* Ga substituting for In, with H added, near the a-HfO2/a-In2O3 interface, a-In2O3 side of interface 1, d = 3.1 Å: DFT-HSE06 (remark: one site in one model; the glass itself may hold the carrier; this method missed its lab check) (+3/+1) charge transition level above the VBM of amorphous In2O3 1.46 eV